Simulation summary

Ga3As2Sb [Cm] was studied in PBE, where its cell volume per atom equals 25.8 Å^3/atom.